formula & space group & system & theory & result \\
\hline
CaAu2SnSe4 & I222 & - & HSE06 with spin–orbit coupling & conductivity-to-relaxation-time ratio (undoped, a direction, 900 K) 8.3e-05 ×10¹⁸ per Ω m s; undoped electrical conductivity over relaxation time along the b axis at 900 K 0.00011 ×10¹⁸ per Ω m s; conductivity-to-relaxation-time ratio (undoped, c direction, 900 K) 7.1e-05 ×10¹⁸ per Ω m s \\
Ba2ZnSc(BO3)3 & P-1 & electrons & HSE06 with spin–orbit coupling & thermopower S with 1e+18 carriers/cm³ at 600 K -524 uV/K; thermopower S with 1e+19 carriers/cm³ at 600 K -328 uV/K; thermopower S with 1e+20 carriers/cm³ at 600 K -149 uV/K; thermopower S with 1e+21 carriers/cm³ at 600 K -19 uV/K \\